Simulation summary

[the study of a defect (r²SCAN, against HSE06's band edges)] ordered Hf₀.₅Ti₀.₅O₂ (space group P2₁2₁2), interstitial Ar: defect formation energy E_f (EF at midgap, most favorable chemical potentials) = 6.15 eV, interstitial E_f at EF = Eg/2 (elemental chemical potential) = 6.15 eV
[the study of a defect (r²SCAN+rVV10, against HSE06's band edges, with one trapped carrier's self-interaction removed)] HgCd2Se3 (space group Cc), Cu on Hg's site: defect formation energy E_f (EF at midgap, most favorable chemical potentials) = 0.38 eV, formation energy of the defect on its preferred site (Fermi level at midgap, most favourable chemical potentials) = 0.38 eV
[the study of a defect (r²SCAN, against HSE06's band edges)] titanium tin oxide (Ti₂Sn₃O₁₀) (space group Cmm2), substitutional Cu on the Ti site: defect formation energy E_f (EF at midgap, most favorable chemical potentials) = 1.53 eV
[the study of a defect (r²SCAN, against HSE06's band edges)] Ag2CuPO4 (space group P1), Ni on Cu's site: defect formation energy E_f (EF at midgap, most favorable chemical potentials) = 0.65 eV
[the study of a defect (r²SCAN, against HSE06's band edges)] chalcopyrite ZnGeSb2 (space group I-42d), interstitial Al: defect formation energy E_f (EF at midgap, most favorable chemical potentials) = 2.36 eV, interstitial E_f at EF = Eg/2 (elemental chemical potential) = 1.97 eV
[the study of a defect (r²SCAN, against HSE06's band edges)] ordered Ga₁.₇₅Al₀.₂₅O₃ (space group P1̄), interstitial Au: defect formation energy E_f (EF at midgap, most favorable chemical potentials) = 4.50 eV, E_f(Au_i) at EF = E_VBM + Eg/2 with μ_Au at its elemental value = 4.50 eV
[the study of a defect (r²SCAN+rVV10, against HSE06's band edges)] 2H-WS₂, substitutional Co on the W site: defect formation energy E_f (EF at midgap, most favorable chemical potentials) = 2.69 eV
[the study of a defect (r²SCAN, against HSE06's band edges, with one trapped carrier's self-interaction removed)] ordered Cd₀.₈Zn₀.₂S (space group R3m), substitutional Ag on the Cd site: defect formation energy E_f (EF at midgap, most favorable chemical potentials) = 0.58 eV
[the study of a defect (r²SCAN, against HSE06's band edges)] Cu₂CdSnSe₃S (space group Cm), interstitial P: defect formation energy E_f (EF at midgap, most favorable chemical potentials) = 2.17 eV, interstitial E_f at EF = Eg/2 (elemental chemical potential) = 2.04 eV
[the study of a defect (r²SCAN+rVV10, against HSE06's band edges)] barium scandium antimonide (Ba₃ScSb₃) (space group P2₁/c), interstitial H: defect formation energy E_f (EF at midgap, most favorable chemical potentials) = 0.79 eV
[the study of a defect (r²SCAN+rVV10, against HSE06's band edges)] Ag₂MgSiTe₄ (space group I4̄2m), substitutional Bi on the Si site: defect formation energy E_f (EF at midgap, most favorable chemical potentials) = 1.32 eV
[the study of a defect (r²SCAN, against HSE06's band edges)] γ-TeO₂, interstitial Cl: defect formation energy E_f (EF at midgap, most favorable chemical potentials) = 1.91 eV, interstitial E_f at EF = Eg/2 (elemental chemical potential) = 0.71 eV
[the study of a defect (r²SCAN+rVV10, against HSE06's band edges)] monoclinic GeP (space group C2/m), interstitial Li: defect formation energy E_f (EF at midgap, most favorable chemical potentials) = 0.61 eV, interstitial E_f at EF = Eg/2 (elemental chemical potential) = -0.73 eV
[the study of a defect (r²SCAN+rVV10, against HSE06's band edges)] Ag₂CdGeTe₃Se (space group Cm), interstitial H: defect formation energy E_f (EF at midgap, most favorable chemical potentials) = 1.48 eV
[the study of a defect (r²SCAN+rVV10, against HSE06's band edges)] CdGa₄Sb₄S (space group R3m), interstitial Cl: defect formation energy E_f (EF at midgap, most favorable chemical potentials) = 1.78 eV, interstitial E_f at EF = Eg/2 (elemental chemical potential) = -0.16 eV
[the study of a defect (r²SCAN, against HSE06's band edges)] bismuth tantalum oxide (Bi₇Ta₃O₁₈) (space group P1), interstitial S: defect formation energy E_f (EF at midgap, most favorable chemical potentials) = 2.23 eV, interstitial E_f at EF = Eg/2 (elemental chemical potential) = 1.45 eV
[the study of a defect (r²SCAN, against HSE06's band edges)] barium magnesium oxide (BaMgO₂) (space group P3₁21), interstitial Ni: defect formation energy E_f (EF at midgap, most favorable chemical potentials) = 2.17 eV, interstitial E_f at EF = Eg/2 (elemental chemical potential) = 2.17 eV
[the study of a defect (r²SCAN, against HSE06's band edges)] wurtzite-stannite Cu₂HgGeS₄ (space group Pmn2₁), interstitial N: defect formation energy E_f (EF at midgap, most favorable chemical potentials) = 3.45 eV, interstitial E_f at EF = Eg/2 (elemental chemical potential) = 2.42 eV
[the study of a defect (r²SCAN, against HSE06's band edges)] strontium titanium oxide (Sr₄Ti₃O₁₀) (space group I4/mmm), interstitial Br: defect formation energy E_f (EF at midgap, most favorable chemical potentials) = 5.19 eV, interstitial E_f at EF = Eg/2 (elemental chemical potential) = 4.05 eV
[the study of a defect (r²SCAN, against HSE06's band edges)] ilmenite-type ZnTiO₃, substitutional Cu on the Zn site: defect formation energy E_f (EF at midgap, most favorable chemical potentials) = 0.50 eV
[the study of a defect (r²SCAN, against HSE06's band edges)] Ag₃SbS₄ (space group Pmn2₁), interstitial Mg: defect formation energy E_f (EF at midgap, most favorable chemical potentials) = 1.77 eV, interstitial E_f at EF = Eg/2 (elemental chemical potential) = -1.59 eV
[the study of a defect (r²SCAN, against HSE06's band edges)] La4Bi2O9 (space group P1), interstitial Se: defect formation energy E_f (EF at midgap, most favorable chemical potentials) = -0.04 eV, interstitial E_f at EF = Eg/2 (elemental chemical potential) = -0.34 eV
[the study of a defect (r²SCAN, against HSE06's band edges)] ordered Ga₀.₁₂₅Al₀.₈₇₅N (space group Cm), substitutional Pd on the Al site: defect formation energy E_f (EF at midgap, most favorable chemical potentials) = 6.22 eV
[the study of a defect (r²SCAN, against HSE06's band edges)] Cu₂CdSnSeS₃ (space group Cm), interstitial F: defect formation energy E_f (EF at midgap, most favorable chemical potentials) = 1.20 eV, interstitial E_f at EF = Eg/2 (elemental chemical potential) = -2.16 eV
[the study of a defect (r²SCAN, against HSE06's band edges)] Mg2Ni3O8 (space group C2/m), Cr on Ni's site: defect formation energy E_f (EF at midgap, most favorable chemical potentials) = 0.91 eV
[the study of a defect (r²SCAN, against HSE06's band edges)] Al4GeO8 (space group C2/m), interstitial N: defect formation energy E_f (EF at midgap, most favorable chemical potentials) = 5.55 eV, interstitial E_f at EF = Eg/2 (elemental chemical potential) = 4.52 eV
[the study of a defect (r²SCAN, against HSE06's band edges)] barium molybdenum oxide (BaMo₃O₁₀) (space group P2₁/c), substitutional Zr on the Mo site: defect formation energy E_f (EF at midgap, most favorable chemical potentials) = 3.52 eV
[the study of a defect (r²SCAN, against HSE06's band edges)] TiGeO₄ (space group Cmmm), substitutional Cu on the Ti site: defect formation energy E_f (EF at midgap, most favorable chemical potentials) = 1.68 eV
[the study of a defect (r²SCAN+rVV10, against HSE06's band edges)] rubidium erbium zinc selenide (RbErZnSe₃) (space group Cmcm), substitutional Fe on the Er site: defect formation energy E_f (EF at midgap, most favorable chemical potentials) = 0.87 eV
[the study of a defect (r²SCAN+rVV10, against HSE06's band edges)] CsK2Au3Sb2 (space group R-3m), interstitial C: defect formation energy E_f (EF at midgap, most favorable chemical potentials) = 3.97 eV, interstitial E_f at EF = Eg/2 (elemental chemical potential) = 3.97 eV
[the study of a defect (r²SCAN, against HSE06's band edges)] Be2Si2As3P (space group C2), Bi on Si's site: defect formation energy E_f (EF at midgap, most favorable chemical potentials) = 1.73 eV
[the study of a defect (r²SCAN, against HSE06's band edges, with one trapped carrier's self-interaction removed)] HgCd4S5 (space group R3m), Cu on Hg's site: defect formation energy E_f (EF at midgap, most favorable chemical potentials) = 0.38 eV